Calculated properties

DFT-PBEsol run on trigonal Si2CGe (P3m1) finished: mean density of states in a window of roughly ±0.4 eV centred on EF = 0.185 states/eV per atom
DFT-PBE run on tetragonal Zr3Hf4C3N4 (I4mm), +2% axial strain along [100] at fixed cross-section finished: mean density of states in a window of roughly ±0.4 eV centred on EF = 0.244 states/eV per atom, strain energy = 6.796 meV per atom, uniaxial stress (tension positive) = 9.042 GPa
rev-vdW-DF2 run on hexagonal W5Ge3 (P63/mcm) finished: mean density of states in a window of roughly ±0.4 eV centred on EF = 0.682 states/eV per atom
DFT-PBEsol run on hexagonal V4CP2 (P-62m) finished: mean density of states in a window of roughly ±0.4 eV centred on EF = 0.643 states/eV per atom
rVV10 run on Pb2Si4CGe5 (P3m1), at 3 GPa finished: mean density of states in a window of roughly ±0.4 eV centred on EF = 0.368 states/eV per atom
DFT (LDA) run on ZrMoN2 (C2/m), +0.8% biaxial strain in the (001) plane (remark: doubtful: the average over energy may be far from the value at the Fermi level itself, and can even change the other way) finished: mean density of states in a window of roughly ±0.4 eV centred on EF = 0.393 states/eV per atom
TPSS run on orthorhombic Fe2Sc3Si3 (Cmcm) finished: mean density of states in a window of roughly ±0.4 eV centred on EF = 0.599 states/eV per atom
rVV10 run on Hf3Nb2Mo3N8 (Pm) finished: mean density of states in a window of roughly ±0.4 eV centred on EF = 0.388 states/eV per atom
r2SCAN+rVV10 run on monoclinic WRuTiN3 (Pm), same cell size and shape as TiTaWN3 finished: mean density of states in a window of roughly ±0.4 eV centred on EF = 0.416 states/eV per atom
DFT-PBEsol run on cubic Sn3HfSe8 (Pm-3m), P = 8 GPa finished: mean density of states in a window of roughly ±0.4 eV centred on EF = 0.653 states/eV per atom
DFT-PBE run on NbVW2 (Cm) finished: mean density of states in a window of roughly ±0.4 eV centred on EF = 0.791 states/eV per atom, Voigt–Reuss–Hill shear modulus = 73.43 GPa, Hill-averaged Young's modulus = 199.6 GPa, highest Gamma-point phonon wavenumber of the calculated cell = 274.7 cm-1, configurational energy relative to the ordered P2/m structure containing 50% unlike pairs = -1.081 meV per atom, Poisson's ratio from the Hill-averaged bulk and shear moduli = 0.359
revTPSS run on hexagonal Mo3TaS8 (P-6m2) finished: mean density of states in a window of roughly ±0.4 eV centred on EF = 0.170 states/eV per atom
DFT (LDA) run on monoclinic SnSi7 (P21/m), +1.6% axial strain along [001] at fixed cross-section finished: mean density of states in a window of roughly ±0.4 eV centred on EF = 0.129 states/eV per atom, strain energy = 2.662 meV per atom, uniaxial stress (tension positive) = 2.505 GPa
DFT-PBE run on orthorhombic CoMoB (Pnma), +1% equibiaxial strain in (010), other strain components zero finished: mean density of states in a window of roughly ±0.4 eV centred on EF = 0.581 states/eV per atom, strain energy = 4.279 meV per atom, average in-plane stress (tensile positive) = 6.592 GPa
DFT (LDA) run on tetragonal Nb2CN (I4/mmm) finished: mean density of states in a window of roughly ±0.4 eV centred on EF = 0.450 states/eV per atom
DFT-r2SCAN run on tetragonal Ru8Nb4TaTi3 (P4mm), P = 4 GPa finished: mean density of states in a window of roughly ±0.4 eV centred on EF = 0.711 states/eV per atom